Simulation summary

amorphous SiO2 with 4.1 × 10¹⁴ OH groups/cm², reaction O-H* + SiMe(NMe2)3 → O-SiMe(NMe2)2* + HNMe2 (first ligand exchange), in-plane supercell area of 1.45 nm² by r²SCAN+rVV10 (remark: one patch of a glass that a learned potential made) -> computed band gap of the thin slab before the reaction step (surface states included) 6.21 eV, computed thin-slab band gap with surface states for the activated complex 4.06 eV, computed thin-slab band gap including surface states after the reaction and removal of any gaseous product 4.06 eV
β-Si3N4(0001) with 6.0 NH2 and 6.0 NH per nm², reaction N-H* + N-Ga(NH2)2* → (N)2Ga(NH2)* + NH3 (condensation; following N-H* + GaMe3 → N-GaMe2* + CH4 and then N-GaMe2* + NH3 → N-GaMe(NH2)* + CH4 and then N-GaMe(NH2)* + NH3 → N-Ga(NH2)2* + CH4; the grafted Ga is bonded to one N and one NH2 of the surface), 1.50 nm² cell by HSE06-D3(BJ)//r²SCAN+rVV10 -> computed band gap of the thin slab before the reaction step (surface states included) 4.24 eV, highest occupied level of the slab relative to the vacuum level before the reaction -5.10 eV, vacuum-referenced LUMO level of the slab prior to the reaction -0.86 eV, computed thin-slab band gap including surface states after the reaction and removal of any gaseous product 4.24 eV, ε_HOMO of the product slab relative to the vacuum level after removal of any volatile product -5.16 eV, lowest unoccupied energy level of the product slab with respect to vacuum, without any gaseous by-product -0.92 eV
Ge(100)-(2×1) surface with one OH and one H per dimer (all OH on the same side of the dimer row), etch step (*Ge)2(*GeH)Ge(OH) + HF(g) → (*Ge)(*GeH)GeF(OH) + *GeH (HF breaking the Ge-Ge back bond), at the Ge initially bonded to O at 1.80 Å and to Ge at 2.44, 2.45 and 2.52 Å, breaking its 2.44 Å bond, 1.28 nm² cell by HSE06-D3(BJ)//r²SCAN+rVV10 (remark: its k-points omit Γ, so the gap may be too wide) -> computed initial thin-slab band gap including surface states 1.77 eV, highest occupied level of the slab relative to the vacuum level before reaction -5.32 eV, E_LUMO − E_vac of the slab before reaction -3.55 eV, computed electronic band gap of the thin slab in the transition structure, with surface states included 1.62 eV, computed HOMO–LUMO gap of the thin slab with the reaction products adsorbed, including surface states 1.79 eV
H:Si(110) surface, reaction Si(SiH3)4(g) + H* → Si(SiH3)3* + SiH4(g) (exchange with a surface group; the two bonds swap partners) at a surface Si atom, in-plane supercell area of 1.25 nm² by HSE06-D3(BJ)//r²SCAN+rVV10 (remark: its k-points omit Γ, so the gap may be too wide) -> computed band gap of the thin slab before the reaction step (surface states included) 2.51 eV, highest occupied level of the slab relative to the vacuum level before the reaction -5.54 eV, vacuum-referenced LUMO level of the slab prior to the reaction -3.03 eV, computed thin-slab band gap including surface states after the reaction and removal of any gaseous product 2.49 eV, ε_HOMO of the product slab relative to the vacuum level after removal of any volatile product -5.73 eV, lowest unoccupied energy level of the product slab with respect to vacuum, without any gaseous by-product -3.23 eV